amorphous SiO2 surface bearing 1.4 free OH groups per square nanometer, etch step (*O)3Si(OH) + HCl(g) → (*O)3SiCl + H2O(g) (HCl replacing OH), Si center with Si-O distances of 1.62, 1.64, 1.64 and 1.66 Å before reaction, 1.62 Å bond cleaved, 1.45 nm² simulation cell / HSE06-D3(BJ)//r²SCAN+rVV10 with a ωB97M-V cluster correction (remark: not checked against measurements; one patch of a glass that a learned potential made; one site of one small amorphous model; the surface is metastable, as it has a lower form) / adsorption energy before reaction (negative if bound): -0.42 eV
clean Ge(111)-2×2 with adatoms, reaction SiH3Cl(g) → SiH3* + Cl* (dissociative adsorption; SiH3 goes to the Ge rest atom and Cl to the Ge adatom) at an adatom and the nearest rest atom (bare Ge and bare Ge), 1.66 nm² cell / HSE06-D3(BJ)//r²SCAN+rVV10 (remark: not checked against measurements) / adsorption energy before reaction (negative if bound): -0.47 eV / reaction energy (from the separated reactants to the product): -1.23 eV